First-principles data

fluorinated ZnO(101̄0) surface of wurtzite, 11.9 F per nm², surface O atom (bonded to 2 Zn, and to Al of the adsorbate; 1.5 Å below the adsorbate-free surface's top heavy atom) beside reacted AlMe2Cl (split into C2H6Al (on F, O and Zn) and Cl (on Zn)), coverage 0.75 per nm²
functional: r2SCAN ΔSCF on r2SCAN+rVV10 geometries
remark: its lab check passed, but had no case like this; the surface is metastable, as it has a lower form; other products may be lower
BE(O 1s) relative to E_vac of the surface prior to adsorption (single-line experimental calibration): 537.33 eV
oxygen 1s core-electron binding energy shift (ΔCEBE) from the same level in the substrate: 0.16 eV
initial-state term of ΔE_B(O 1s) relative to the substrate line: -0.31 eV
O 1s final-state shift vs. the substrate line: 0.47 eV

amorphous indium zinc oxide with an atomic In:Zn ratio of 1:2, Zn atom (bonded to 4 O; to 5 O without the defect; 3.27 Å from the defect) at interstitial H (charge -1; as H on metal; nearest metals Zn at 1.6 Å, In at 2.2 Å, Zn at 2.4 Å, In at 3.1 Å and Zn at 3.1 Å)
functional: HSE06 on r2SCAN geometries
remark: such values missed their lab check; a learned potential made the glass; usually not the lowest form at this charge
⁶⁷Zn NMR quadrupolar coupling parameter C_Q: 34.5 MHz

amorphous Ta₂O₅ with a surface OH density of 4.7 nm⁻², reaction O-H* + O-Hf(C5H5)(NMe2)2* → (O)2Hf(C5H5)(NMe2)* + HNMe2 (later ligand exchange; following O-H* + HfCp(NMe2)3 → O-Hf(C5H5)(NMe2)2* + HNMe2; the grafted Hf is bonded to one O of the surface), 1.27 nm² cell
functional: rev-vdW-DF2//r2SCAN+rVV10
remark: not checked against measurements; one patch of a glass that a learned potential made; the starting surface has a lower form
reaction energy to the separated products: 0.25 eV
reaction energy to separated products at the most favourable site found: -0.04 eV
ΔE to the adsorbed products (before desorption): -0.73 eV
volatile by-product desorption energy: 0.98 eV

Ru (space group P63/mmc), N-O pair (interstitial N and interstitial O), 96-site supercell, 2.48 Å apart, sharing 2 host neighbours, N beside 6 Ru, O beside 4 Ru
functional: r²SCAN
change in total relaxation volume on association of the two defects: -0.3 Å³
maximum displacement d_max of the host atoms: 0.39 angstrom
q_Bader(N): -1.08 e
d_min(N-Ru): 1.97 angstrom
q_Bader(O): -0.96 e
d_min(O-Ru): 1.87 angstrom

bare Cu(110), ordered monolayer of the phosphonic acid C12H27O3P (R-PO(OH)2 → RPO3H* + ½ H2, R = dodecyl), 3.19 molecules per nm², 2 per cell
functional: BEEF-vdW on rev-vdW-DF2 geometries
remark: not checked against measurements; a thicker slab binds a little more weakly
energy change per molecule on reaction of the gas with the uncoated surface (negative if energy is released): -2.18 eV

oxygen vacancy with incorporated hydrogen near the interface between amorphous HfO₂ and the amorphous Al₂O₃ beneath it, 5.5 Å into the amorphous HfO2 from interface 1
functional: HISS
remark: one site in one model; the passivant doesn't stay bonded at the defect; includes a wider rearrangement of the stack; an unsure charge correction; the same calculation in HSE06 missed its lab check
(+3/+1) charge transition level above the a-HfO₂ VBM: 3.81 eV

α-In₂Se₃-type AlGaSe₃ monolayer ordered Se-Al-Se-Ga-Se upward, the polar form is the one with its fourfold metal below, in the reversed form with its fourfold metal above, on the polar form's lattice
functional: r2SCAN+rVV10
remark: not checked against measurements
closest Al–Se contact around 6-coordinate Al: 2.49 angstrom
longest Al-Se distance for 6-coordinate Al: 2.67 angstrom
closest Ga–Se contact around 4-coordinate Ga: 2.33 angstrom
longest Ga-Se distance for 4-coordinate Ga: 2.45 angstrom

an extra Hf atom in amorphous Hf41Si11N48, relaxed from the largest voids, mean over sites
functional: RPBE on r2SCAN geometries
remark: not checked against measurements; a learned potential made the glass
E_sol vs. bulk Hf: 0.37 eV